DFT results

chalcopyrite MgSiP2 (I-42d) by DD-r²SCANH => excess of the smallest direct bandgap over the fundamental bandgap at the DD-r2SCANH level 0.00 eV
TiCrB4 (Immm, no. 71) by DFT (r2SCAN) => volume per atom 8.2 A^3/atom
ZrMnAs (P-62m) by DFT (r2SCAN) => transport spin polarisation P_t 0.0 %, minimum plasma frequency over all directions 2.10 eV, largest principal value of the plasma frequency tensor 2.22 eV, ρλ product 27.9 10⁻¹⁶ Ω m², best-axis ρλ product 27.5 10⁻¹⁶ Ω m², resistivity times electron mean free path along the axis where the product is largest 28.2 10⁻¹⁶ Ω m²
Sr2Zn2Br (P63/mmc, no. 194) by r²SCAN+rVV10 => volume per atom 28.7 A^3/atom
A-type Y2O3 (P-3m1, no. 164) by hybrid DFT (HSE06) => high-frequency dielectric constant 3.90, lowest zone-center optical phonon frequency 141 1/cm, maximum zone-center phonon frequency with LO-TO splitting 658 1/cm; vs experiment: Y2O3 (Ia-3): electronic permittivity 3.7 (square of refractive index)
ScRhH (P4/mmm, no. 123) by DFT (PBEsol) => E_f -0.77 eV/atom
rock-salt AgCl by DFT (r2SCAN) => density ρ 5.58 g/cc, energy relative to the most stable decomposition products -51 meV atom⁻¹, cohesive energy of the solid 2.73 eV/atom; vs experiment: density 5.589 g/cm³ (rock salt, 293 K, X-ray), cohesive energy 127 kcal/mol, or 2.75 eV per atom
TlTe2 (I4/mmm, no. 139) by r²SCAN+rVV10, from the optical spectrum => intraband plasma frequency 6.83 eV